Formula	Space group	Functional	Volume [Å³ per atom]
TlSe-type InGaSe2	I4/mcm	LDA	23.6